First-principles data

Q: What does HSE06 give for Cs2TcF6 [No. 164]?
A: The calculated smallest direct band-gap energy Eg,dir is 4.50 eV.

Q: What does r2SCAN give for Ba2PuO5(OH) [No. 1]?
A: The calculated smallest direct band-gap energy Eg,dir is 2.05 eV and the calculated Eg (with SOC) is 1.51 eV.

Q: What does HSE06 give for VO(PO4) [No. 15]?
A: The calculated smallest direct band-gap energy Eg,dir is 2.39 eV and the calculated Eg (with SOC) is 2.36 eV.

Q: What does HSE06 give for MgTi2O4 [P1]?
A: The calculated smallest direct band-gap energy Eg,dir is 1.65 eV.

Task: estimate the HSE06 result for Tl2MoO2F4 [No. 40].
Answer: calculated smallest direct band-gap energy Eg,dir 4.30 eV, calculated Eg (with SOC) 4.15 eV and calculated spin-orbit-corrected direct band-gap energy 4.25 eV

Q: What does HSE06 give for AlBr2Cl [No. 38]?
A: The calculated smallest direct band-gap energy Eg,dir is 4.57 eV and the calculated Eg (with SOC) is 4.31 eV.

Q: What does HSE06 give for Ca4CoO6 [No. 167]?
A: The calculated smallest direct band-gap energy Eg,dir is 3.03 eV.

Q: What does HSE06 give for NiClF3 [No. 1]?
A: The calculated smallest direct band-gap energy Eg,dir is 1.07 eV.